DFT results

[r2SCAN] amorphous Ta76Mo19Ni5 (remark: a learned potential made the glass): mass per unit volume = 14.86 g/cm^3, mean coordination number ⟨r⟩ = 12.8, average bond length = 2.961 Å, ΔE_f = 0.135 eV atom⁻¹
[r2SCAN+rVV10] amorphous Ge46In15Te39 (remark: a learned potential made the glass): mass per unit volume = 5.634 g/cm^3, Young's modulus (Y) = 37.3 GPa, mean coordination number ⟨r⟩ = 3.40, average bond length = 2.702 Å, ΔE_f = -0.0118 eV atom⁻¹
[r2SCAN+rVV10] amorphous Hf oxynitride with 11% N (remark: a learned potential made the glass): mass per unit volume = 9.683 g/cm^3, Young's modulus (Y) = 159 GPa, average number of nearest neighbors per cation = 6.31, average bond length = 2.117 Å, ΔE_f = -3.49 eV atom⁻¹
[r2SCAN+rVV10] amorphous Sb36In17Te47 (remark: a learned potential made the glass): mass per unit volume = 5.975 g/cm^3, Young's modulus (Y) = 26.5 GPa, mean coordination number ⟨r⟩ = 3.04, average bond length = 2.900 Å, ΔE_f = -0.0903 eV atom⁻¹